monoclinic Ba1 O3 Pd1 (space group #12)
functional: HSE06
calculated band gap: 3.2 eV

tetragonal Co1 Mg2 Mn1 N2 Ni4 (space group #139)
functional: r2SCAN
remark: not the ground state
calculated band gap: 0.0 eV